Calculated properties

DFT (PBEsol) run on Na3SeF [Pm-3m] (remark: without LO-TO splitting) finished: top zone-centre optical mode = 323 cm⁻¹
DFT (PBEsol) run on Fr2NaGaF6 [Fm-3m] (remark: without LO-TO splitting) finished: top zone-centre optical mode = 473 cm⁻¹
rev-vdW-DF2 run on rocksalt tantalum carbide, +0.8% biaxial strain in the (110) plane finished: density of electronic states g(E) within roughly 0.2 eV on either side of the Fermi level = 0.315 states/eV per atom, avg. Fermi velocity vF = 9.491 10⁵ m/s, strain energy Es = 2.794 meV per atom, mean in-plane stress σ∥ (positive = tensile) = 5.124 GPa
M08-HX run on Cd4Hg2STe5 [P3m1], +2% biaxial strain in the (0001) plane, other dimensions held finished: calculated minimum direct energy gap = 2.518 eV
DFT-LDA run on Nb3Ru2Cu [P4/mmm] (remark: doubtful: it includes the strain energy of another functional's geometry) finished: heat of formation = -0.04 eV per atom
PET-OMAD-S (machine-learned potential) run on YSc4GaN6 [P-3m1] finished: heat of formation = -1.70 eV per atom
SevenNet-l3i5 (machine-learned potential) run on Zr4CN3 [Amm2] finished: heat of formation = -1.07 eV per atom
TASK run on BeTe (beryllium telluride) [F-43m], -2.25% uniaxial strain along [110], other dimensions held finished: calculated minimum direct energy gap = 4.460 eV [experiment: unstrained BeTe (zinc blende, F-43m): smallest direct gap = 4.1 eV (300 K, optical reflection)]
HSE06 hybrid DFT run on CaCuTeF [P4/nmm], +1.5% biaxial strain in the (001) plane finished: average volume per atom = 19.4 Å³ per atom
BLYP run on CaInVF6 [P312] finished: maximum spin magnetic moment on a single atom = 1.830 Bohr magnetons
DFT (PBEsol) run on MgSc2In [Fm-3m] finished: heat of formation = -0.33 eV per atom
DFT (PBEsol) run on Y2Ag3 [I4/mmm] finished: calculated VBM–CBM gap = 0.00 eV
r2SCAN+D3(BJ) run on Au2BrI [P-421m], +0.5% uniaxial strain along [110] (remark: without LO-TO splitting) finished: top zone-centre optical mode = 228 cm⁻¹
r2SCAN meta-GGA run on CdTl4Sb4Se [R3m] finished: heat of formation = -0.04 eV per atom
r2SCAN meta-GGA run on CoRh2Ni3Zn6 [Immm] finished: density of electronic states g(E) within roughly 0.4 eV on either side of the Fermi level = 0.488 states/eV per atom, maximum phonon frequency at Γ (simulation cell) = 269.1 cm⁻¹, ΔH_mix relative to RhNiZn2 (Fm-3m) and CoNiZn2 (Fm-3m) = 4.577 meV per atom
PET-OMAD-S (machine-learned potential) run on MgCd4SSe4 [R3m] finished: bulk elastic modulus = 52 GPa